First-principles data

crystal; space group; case; theory; remark; substitution energy [eV]
Al2Ga2PAs3; No. 38; Sn at the Al position (SnAl) (next to 2 As and 2 P), 1 out of 8; GGA-PBEsol; doubtful; 1.60
GaNi4Zr; No. 216; Cd at the Ga position (CdGa), 1 out of 4; optB88-vdW; doubtful: it includes the strain energy of another functional's geometry; 0.32
hexagonal ZrO; -; Rh at the Zr position (RhZr) (6-fold site), 1 out of 18; DFT-LDA; doubtful: it includes the strain energy of another functional's geometry; 5.33
Na2NiGaF7; Imma; Pb substituting for Na (site 1 of 2), 1 in 8; WC; "not the ground state; doubtful: it includes the strain energy of another functional's geometry"; 2.95
CrMo7N8; No. 156; W at the Mo position (WMo) (site 3 of 3), 1 out of 14; DFT-LDA; doubtful: it includes the strain energy of another functional's geometry; 0.32
InAuHf; No. 187; Ni at the Au position (NiAu), 1 out of 12; r2SCAN+rVV10; doubtful: the cells may differ in a second way, such as a distortion that only some of them made, so their differences needn't come from the stated change; 0.38
CoSb2-type IrN2; -; Si at the Ir position (SiIr), 1 out of 12; MACE-MPA-0 (machine-learned potential); doubtful; -1.30
columbite-type tin(IV) oxide; -; Re dopant on a Sn site, 1/8 substitution; mBEEF; doubtful: it includes the strain energy of another functional's geometry; 2.29
Cu3Ge; P63/mmc; Ni substituting for Cu, 1 in 18; r²SCAN; -; -0.28
SnTi4SiN2; No. 187; P at the N position (PN), 1 out of 8; HSE; -; 2.59
B3P2As; Pmm2; Be substituting for B (site 2 of 4), 1 in 12; HSE; doubtful: it includes the strain energy of another functional's geometry; 1.40
Mg3Au2Ag2; C2/m; Zn substituting for Mg (next to 2 Ag, 6 Au and 6 Mg), 1 in 12; PET-OMat-S (machine-learned potential); -; 0.63
YB2C; Pbam; S substituting for B (next to 1 B and 2 C), 1 in 16; PET-OMAD-S (machine-learned potential); -; 2.38
YCaO2Cl; No. 12; I at the Cl position (ICl), 1 out of 6; TM; doubtful: it includes the strain energy of another functional's geometry; 1.05
SnPb3S4; No. 31; N at the S position (NS) (site 2 of 3), 1 out of 16; SCAN; doubtful: it includes the strain energy of another functional's geometry; 2.98
CaF2; Fm-3m; Te substituting for Ca, 1 in 8; AM05; doubtful: it includes the strain energy of another functional's geometry; 9.55
In7AlP2Sb6; Pm; Hf substituting for In (site 3 of 7), 1 in 14; GGA-PBEsol; doubtful; 0.69
TlAuSb; No. 33; Ag at the Tl position (AgTl) (site 2 of 2), 1 out of 8; r2SCAN+SOC; doubtful: it includes the strain energy of another functional's geometry; 0.65
fergusonite LuNbO4; C2/c; P substituting for O (3-fold site), 1 in 16; HSE; -; 7.76
CuSn2Sb3; Cc; Pb substituting for Sn (site 2 of 2), 1 in 12; r2SCAN+SOC; doubtful: it includes the strain energy of another functional's geometry; 0.26
AlB2-type YB2; -; Bi at the Y position (BiY), 1 out of 8; rev-vdW-DF2; doubtful: it includes the strain energy of another functional's geometry; 3.81
FeSi-type CoSi; -; Mn at the Si position (MnSi), 1 out of 16; PET-OMat-S (machine-learned potential); -; 1.38
beta′-MoO3; No. 14; Cu at the Mo position (CuMo) (site 2 of 2), 1 out of 8; GGA-PBEsol; doubtful; 11.42
TaScMg2O6; No. 146; Ti at the Sc position (TiSc), 1 out of 4; PET-OMat-S+D3(BJ) (machine-learned potential); -; 1.33
La6AuGa; C2/m; Li substituting for Au, 1 in 4; GGA-PBEsol; -; 1.38
GaInLi2S4; No. 82; Sn at the In position (SnIn), 1 out of 4; r²SCAN; -; 1.78
Pd2Si; No. 157; Ge at the Pd position (GePd) (4-fold site), 1 out of 18; r²SCAN; -; 3.16
half-Heusler NiZrGe; -; P at the Ge position (PGe), 1 out of 8; GGA-PBEsol; -; -0.23
Pt3TaCa2Si4; No. 21; Ni at the Pt position (NiPt) (4-fold site), 1 out of 9; GGA-PBEsol; -; 1.16
Nb4SrLi3O12; No. 204; S at the O position (SO), 1 out of 24; vdW-DF-cx; doubtful: it includes the strain energy of another functional's geometry; 4.10
AlPd2Zr3; No. 123; Ta at the Zr position (TaZr) (next to 4 Al, 4 Pd and 4 Zr), 1 out of 12; r2SCAN+SOC; doubtful: it includes the strain energy of another functional's geometry; 0.82
PtRuTa2; No. 139; Mo at the Ru position (MoRu), 1 out of 8; PET-OMat-S (machine-learned potential); -; 1.01